NbW (P3m1) by PBEsol => enthalpy of formation 0.36 eV atom⁻¹
monoclinic Ge1 In2 Mg3 O8 (Cm) by SevenNet-0 (machine-learned potential) => enthalpy of formation -2.11 eV atom⁻¹
tetragonal Mg-Gd-Os-Zn compound Mg₉Gd₂Os₄Zn₈ (I-42m) by PBE+U => enthalpy of formation 0.03 eV atom⁻¹
Cs4K2Co2O5 (C2/m) by PBE+U => enthalpy of formation -1.39 eV atom⁻¹
cubic Nb-Ta-Mo compound NbTaMo₂ (Fm-3m) by PBEsol => enthalpy of formation -0.16 eV atom⁻¹
orthorhombic Mo1 O9 Te2 (Cmmm) by PBEsol => enthalpy of formation -1.23 eV atom⁻¹
monoclinic molybdenum carbide Mo₆C₅ (C2/m) by r2SCAN => enthalpy of formation -0.01 eV atom⁻¹
monoclinic As1 Ga4 N2 P1 (Pm) by revTPSS (remark: doubtful: it includes the strain energy of another functional's geometry) => enthalpy of formation -0.11 eV atom⁻¹
Sc2YN3 (I4/mmm) by LDA => enthalpy of formation -2.26 eV atom⁻¹
delta-Al₃Ni₂ (P-3m1) by BLYP (remark: doubtful: it includes the strain energy of another functional's geometry) => enthalpy of formation -0.64 eV atom⁻¹; vs experiment: formation enthalpy -0.5858 eV/atom (δ)
tetragonal tantalum vanadium sulfide TaVS₅ (I4mm) by PBEsol (remark: doubtful: it includes the strain energy of another functional's geometry) => enthalpy of formation -0.42 eV atom⁻¹
rhombohedral titanium niobium carbide TiNbC₂ (R-3m) by PBE => enthalpy of formation -0.79 eV atom⁻¹
orthorhombic Ti-Mo-Cu compound TiMoCu₆ (Pmm2) by r2SCAN => enthalpy of formation 0.11 eV atom⁻¹
tetragonal strontium calcium hafnium oxide SrCaHf₂O₆ (I-42m) by PBEsol (remark: doubtful: it includes the strain energy of another functional's geometry) => enthalpy of formation -3.56 eV atom⁻¹
Pb2ScTaO6 (Pmm2) by MACE-MPA-0 (machine-learned potential) => enthalpy of formation -2.50 eV atom⁻¹
tetragonal potassium scandium hafnium oxide KScHf₂O₆ (P4/mmm) by r2SCAN (remark: doubtful: it includes the strain energy of another functional's geometry) => enthalpy of formation -3.29 eV atom⁻¹
trigonal B1 Ga1 P2 (P-3m1) by r2SCAN+rVV10 => enthalpy of formation 0.25 eV atom⁻¹
monoclinic Cr-Fe compound CrFe₃ (C2/m) by PBE => enthalpy of formation 0.13 eV atom⁻¹
monoclinic cobalt platinum iridium silicide Co₂PtIrSi₄ (Pm) by PET-OMat-S (machine-learned potential) => enthalpy of formation -0.61 eV atom⁻¹
monoclinic C5 Ge1 Pb6 (Cm) by PET-OMat-S (machine-learned potential) => enthalpy of formation 1.30 eV atom⁻¹
rhombohedral silver thallium selenide AgTlSe₂ (R-3m) by vdW-DF-cx (remark: doubtful: it includes the strain energy of another functional's geometry) => enthalpy of formation -0.14 eV atom⁻¹
ScPbAsI2 (P-6m2) by rVV10 => enthalpy of formation -0.63 eV atom⁻¹
trigonal C1 Ge1 O1 Sr1 (P3m1) by PBEsol => enthalpy of formation 0.14 eV atom⁻¹
orthorhombic As2 B3 Ga1 N2 (Pmm2) by rVV10 => enthalpy of formation 0.15 eV atom⁻¹
orthorhombic Ge3 Si1 Ti4 (Pmm2) by PBE (remark: doubtful: it includes the strain energy of another functional's geometry) => enthalpy of formation -0.40 eV atom⁻¹
monoclinic Al1 As1 In1 Sb1 (Pm) by SevenNet-0 (machine-learned potential) => enthalpy of formation -0.24 eV atom⁻¹
tetragonal magnesium zinc oxide MgZnO₂ (P-4m2) by PBEsol (remark: doubtful: it includes the strain energy of another functional's geometry) => enthalpy of formation -2.04 eV atom⁻¹
orthorhombic N3 P1 Sn1 (Amm2) by PBE (remark: doubtful) => enthalpy of formation 0.07 eV atom⁻¹
tetragonal Hf1 O8 Si2 Sn1 (I-4m2) by r2SCAN (remark: doubtful: it includes the strain energy of another functional's geometry) => enthalpy of formation -2.93 eV atom⁻¹
orthorhombic Cd4 Se2 Te3 Zn1 (Imm2) by PBE => enthalpy of formation -0.51 eV atom⁻¹
WTaS3Te (P3m1) by rev-vdW-DF2 => enthalpy of formation -0.82 eV atom⁻¹
cubic lanthanum lutetium sulfide LaLu₃S₄ (Pm-3m) by PBE => enthalpy of formation -1.83 eV atom⁻¹